Calculated properties

[r2SCAN meta-GGA] Ni2GeO4 (Fd-3m), Zn substituting for Ge, 1 in 4: a-axis lattice constant = 8.219 angstrom, average distance from the dopant site to its 4 nearest neighbors = 1.962 angstrom, relative variation of the volume per atom = -0.114 %
[r2SCAN meta-GGA] Al2GaInP4 (No. 38), Pb-for-In substitution, sublattice concentration 1/4: a-axis lattice constant = 3.948 angstrom, unit-cell edge length b = 7.955 angstrom, unit cell dimension c = 11.19 angstrom, average distance from the dopant site to its 4 nearest neighbors = 2.651 angstrom, relative variation of the volume per atom = 1.204 %
[r2SCAN meta-GGA] Cr23C6 (No. 225), S-for-C substitution, sublattice concentration 1/6: a-axis lattice constant = 10.57 angstrom, average distance from the dopant site to its 8 nearest neighbors = 2.211 angstrom, relative variation of the volume per atom = 2.694 %
[r2SCAN meta-GGA] CdTa4C2As (No. 38): a-axis lattice constant = 13.09 angstrom, unit-cell edge length b = 3.250 angstrom, unit cell dimension c = 5.627 angstrom, crystallographic density D_x = 12.97 g/cm^3, average nearest-neighbor distance ⟨d_NN⟩ = 2.353 angstrom, average distance between As and its 6 nearest neighbours = 2.628 angstrom
[HSE06 hybrid DFT] Sr2B2S5 (No. 1): a-axis lattice constant = 5.697 angstrom, unit-cell edge length b = 6.065 angstrom, unit cell dimension c = 8.065 angstrom
[r2SCAN meta-GGA] PtY2Si3 (No. 191): a-axis lattice constant = 8.100 angstrom, unit cell dimension c = 4.115 angstrom
[r2SCAN meta-GGA] MnAgIn2Se4 (I-42m), P substituting for Se, 1 in 16: a-axis lattice constant = 6.162 angstrom, unit cell dimension c = 11.78 angstrom, average distance from the dopant site to its 4 nearest neighbors = 2.468 angstrom, relative variation of the volume per atom = -1.764 %
[r2SCAN meta-GGA] Co2Fe7 (No. 164): a-axis lattice constant = 4.011 angstrom, unit cell dimension c = 7.408 angstrom, crystallographic density D_x = 8.186 g/cm^3, average nearest-neighbor distance ⟨d_NN⟩ = 2.444 angstrom, minimum atomic pair distance r_min = 2.434 angstrom
[r2SCAN meta-GGA] Ti2FeSi2 (No. 12): a-axis lattice constant = 9.324 angstrom, unit-cell edge length b = 3.770 angstrom, unit cell dimension c = 8.922 angstrom, crystallographic density D_x = 4.979 g/cm^3, average nearest-neighbor distance ⟨d_NN⟩ = 2.362 angstrom, β angle of the conventional unit cell = 117.9 deg
[r2SCAN meta-GGA] Cu2LiSi (No. 225), Ag-for-Cu substitution, sublattice concentration 1/16: a-axis lattice constant = 5.739 angstrom, average distance from the dopant site to its 8 nearest neighbors = 2.549 angstrom, relative variation of the volume per atom = 1.980 %
[r2SCAN meta-GGA] In2GaAlAs4 (P-4m2): a-axis lattice constant = 4.158 angstrom, unit cell dimension c = 11.80 angstrom
[r2SCAN meta-GGA] In3GaBi4 (P-43m), Sn substituting for Ga, 1 in 4: a-axis lattice constant = 6.480 angstrom, average distance from the dopant site to its 10 nearest neighbors = 3.267 angstrom, relative variation of the volume per atom = 1.067 %
[r2SCAN+D3(BJ)] SiP (P-3m1): a-axis lattice constant = 3.524 angstrom, unit cell dimension c = 7.608 angstrom
[r2SCAN+D3(BJ)] InBiSb2Te6 (No. 8), I-for-Te substitution (site 3 of 6), sublattice concentration 1/18: a-axis lattice constant = 7.488 angstrom, unit-cell edge length b = 4.327 angstrom, unit cell dimension c = 20.58 angstrom, average distance from the dopant site to its 3 nearest neighbors = 3.244 angstrom, relative variation of the volume per atom = 0.404 %
[HSE06 hybrid DFT] CdCu2SiS4 (No. 31), Co-for-Cd substitution, sublattice concentration 1/4: a-axis lattice constant = 7.565 angstrom, unit-cell edge length b = 6.498 angstrom, unit cell dimension c = 6.238 angstrom, average distance from the dopant site to its 4 nearest neighbors = 2.371 angstrom, relative variation of the volume per atom = -1.667 %
[r2SCAN meta-GGA] La5As4S (Fmmm), Al substituting for As (site 1 of 2), 1 in 12: a-axis lattice constant = 6.154 angstrom, unit-cell edge length b = 6.161 angstrom, unit cell dimension c = 30.78 angstrom, average distance from the dopant site to its 6 nearest neighbors = 3.123 angstrom, relative variation of the volume per atom = 0.737 %
[r2SCAN meta-GGA] Al4Cu4La3 (No. 121), Ag-for-Cu substitution, sublattice concentration 1/12: a-axis lattice constant = 7.723 angstrom, unit cell dimension c = 7.723 angstrom, average distance from the dopant site to its 4 nearest neighbors = 2.641 angstrom, relative variation of the volume per atom = 1.065 %
[r2SCAN meta-GGA] HgCd5S2Se4 (No. 143), Au-for-Cd substitution (next to 1 S and 3 Se), sublattice concentration 1/15: a-axis lattice constant = 7.378 angstrom, unit cell dimension c = 7.019 angstrom, average distance from the dopant site to its 4 nearest neighbors = 2.564 angstrom, relative variation of the volume per atom = -0.696 %
[r2SCAN meta-GGA] TaLaBa2O6 (No. 148), Cs-for-Ba substitution, with 25% cesium: a-axis lattice constant = 6.183 angstrom, unit cell dimension c = 14.95 angstrom, average distance from the dopant site to its 3 nearest neighbors = 3.007 angstrom, relative variation of the volume per atom = 1.845 %
[r2SCAN meta-GGA] RhTi2 (No. 139), Ca-for-Rh substitution, sublattice concentration 1/9: a-axis lattice constant = 3.085 angstrom, unit cell dimension c = 9.889 angstrom, average distance from the dopant site to its 8 nearest neighbors = 2.785 angstrom, relative variation of the volume per atom = 3.180 %
[r2SCAN meta-GGA] molybdenum mononitride (No. 156), Sn-for-Mo substitution, sublattice concentration 1/18: a-axis lattice constant = 2.875 angstrom, unit cell dimension c = 2.879 angstrom, average distance from the dopant site to its 6 nearest neighbors = 2.342 angstrom, relative variation of the volume per atom = 2.248 %
[r2SCAN meta-GGA] ordered Zr0.5Ti0.5N (No. 12): a-axis lattice constant = 10.38 angstrom, unit-cell edge length b = 3.133 angstrom, unit cell dimension c = 5.444 angstrom, crystallographic density D_x = 6.362 g/cm^3, average nearest-neighbor distance ⟨d_NN⟩ = 2.161 angstrom, β angle of the conventional unit cell = 99.97 deg
[r2SCAN meta-GGA] Mo2CrCN2 (No. 187), Se-for-N substitution, sublattice concentration 1/8 (remark: doubtful: the cells may be in different spin or electronic states, so their differences needn't come from the stated change): a-axis lattice constant = 2.933 angstrom, unit cell dimension c = 8.413 angstrom, relative variation of the volume per atom = 9.909 %
[r2SCAN+rVV10] ordered WS0.25Te1.75 (No. 156), Sb-for-Te substitution (site 1 of 7), sublattice concentration 1/28: a-axis lattice constant = 3.483 angstrom, unit cell dimension c = 28.01 angstrom, average distance from the dopant site to its 3 nearest neighbors = 2.759 angstrom, relative variation of the volume per atom = -0.266 %
[r2SCAN meta-GGA] Zn3Hg4Se2Te5 (No. 8), In-for-Hg substitution (site 3 of 4), sublattice concentration 1/12: a-axis lattice constant = 7.634 angstrom, unit-cell edge length b = 4.445 angstrom, unit cell dimension c = 25.62 angstrom, average distance from the dopant site to its 4 nearest neighbors = 2.763 angstrom, relative variation of the volume per atom = 0.612 %
[r2SCAN meta-GGA] GaAl3BAs5 (R3m), Sn substituting for Ga, 1 in 4: a-axis lattice constant = 3.927 angstrom, unit cell dimension c = 48.00 angstrom, average distance from the dopant site to its 4 nearest neighbors = 2.581 angstrom, relative variation of the volume per atom = 1.351 %
[r2SCAN meta-GGA] ordered Ge0.625Si0.375 (No. 115): a-axis lattice constant = 3.948 angstrom, unit cell dimension c = 11.14 angstrom
[r2SCAN meta-GGA] BiCu4Au8 (No. 12): a-axis lattice constant = 10.50 angstrom, unit-cell edge length b = 9.127 angstrom, unit cell dimension c = 5.254 angstrom
[r2SCAN meta-GGA] magnesium fluorozirconate (No. 225), Lu-for-Zr substitution, sublattice concentration 1/4: a-axis lattice constant = 8.018 angstrom, average distance from the dopant site to its 6 nearest neighbors = 2.081 angstrom, relative variation of the volume per atom = 1.425 %
[DFT (PBEsol)] AlMn2Ti (No. 123), Co-for-Mn substitution, sublattice concentration 1/16: a-axis lattice constant = 4.076 angstrom, unit cell dimension c = 3.041 angstrom, average distance from the dopant site to its 8 nearest neighbors = 2.525 angstrom, relative variation of the volume per atom = -0.611 %
[r2SCAN meta-GGA] Ga3PAsSb (No. 31), Be-for-Ga substitution (next to 1 As, 2 P and 1 Sb), sublattice concentration 1/12: a-axis lattice constant = 3.967 angstrom, unit-cell edge length b = 12.16 angstrom, unit cell dimension c = 5.746 angstrom, average distance from the dopant site to its 4 nearest neighbors = 2.317 angstrom, relative variation of the volume per atom = -2.538 %
[r2SCAN meta-GGA] CuCo7 (No. 225): a-axis lattice constant = 7.038 angstrom